Simulation summary

PBEsol gives CuGaSi2O6 (R3) (+1% biaxial strain in the (0001) plane) (remark: doubtful: the gap is so narrow that the bands may be inverted) an average electron effective mass of 0.36 m₀.
rev-vdW-DF2 predicts that WOBr2I2 (P1) has an average electron effective mass of 0.41 m₀.
PBEsol predicts that orthorhombic Ga<sub>2</sub>SiO<sub>5</sub> (Pnma) (at 6 GPa) has an average electron effective mass of 0.35 m₀.
HSE06+D3 gives triclinic C<sub>20</sub>H<sub>17</sub>ClN<sub>2</sub>O<sub>4</sub> (P1) (at 8 GPa) (remark: doubtful) an average electron effective mass of 2.90 m₀.
PBEsol predicts that InGaN2 (P-3m1) (on the lattice of InAlN2) has an average electron effective mass of 0.10 m₀.
rev-vdW-DF2 gives monoclinic C<sub>2</sub>I<sub>4</sub>O<sub>2</sub>Pt<sub>2</sub> (C2/c) (at 1 GPa) (remark: doubtful) an average electron effective mass of 1.85 m₀.
WC gives orthorhombic Ga<sub>2</sub>Al<sub>3</sub>PAs<sub>4</sub> (Imm2) an average electron effective mass of 0.11 m₀.
rVV10 gives monoclinic C<sub>2</sub>H<sub>6</sub>Mg (P2<sub>1</sub>/c) an average electron effective mass of 0.50 m₀.
TASK gives trigonal BaRhO<sub>6</sub>I (P312) an average electron effective mass of 1.27 m₀.
HISS gives triclinic C<sub>8</sub>H<sub>6</sub>N<sub>2</sub>O<sub>2</sub>S<sub>4</sub> (P-1) (at 1.5 GPa) an average electron effective mass of 0.84 m₀.
LDA gives tetragonal AlO (aluminium monoxide) (P4<sub>1</sub>2<sub>1</sub>2) (on the lattice of GaO) an average electron effective mass of 1.13 m₀.
mBJ gives orthorhombic Cs<sub>2</sub>CaClI<sub>3</sub> (Immm) an average electron effective mass of 1.03 m₀.
LDA gives Cu2TiSe2Te (Imm2) (-3% biaxial strain in the (001) plane) (remark: doubtful: the gap is so narrow that the bands may be inverted) an average electron effective mass of 0.91 m₀.
r2SCAN+D3(BJ) gives Li3PSe4 (Pmn21) (remark: doubtful) an average electron effective mass of 0.70 m₀.
r2SCAN+D3(BJ) gives monoclinic C<sub>6</sub>H<sub>5</sub>NO<sub>3</sub> (P2<sub>1</sub>/m) (at 2 GPa) an average electron effective mass of 1.68 m₀.
rev-vdW-DF2 predicts that monoclinic C<sub>6</sub>NH<sub>6</sub>Br<sub>3</sub> (P2<sub>1</sub>/m) (-3% biaxial strain in the (001) plane) (remark: doubtful) has an average electron effective mass of 2.90 m₀.